Simulation summary

clean (0001) surface of cobalt, C atom (bonded to 4 C) of intact adsorbed tBuCOOH, surface coverage 1.19 nm⁻² by RPBE ΔSCF on r2SCAN+rVV10 geometries (remark: its lab check passed, but had no case like this; the hole is probably overscreened in this small cell; a charge-transfer final state, so the main line may lie higher) => C 1s core-level binding energy relative to E<sub>F</sub> (calibrated against one experimental peak) 286.14 eV
subsurface B interstitial at the Ru(10-15) stepped surface, most stable subsurface site at depths of 2.15 to 4.3 Å, 1.0 B per nm² by rev-vdW-DF2 => vibrational wavenumber of B in the frozen host (lowest of its three modes) 637 cm⁻¹, B vibrational frequency (second highest of three modes, frozen lattice) 690 cm⁻¹, highest of the three B normal-mode frequencies in a rigid host 695 cm⁻¹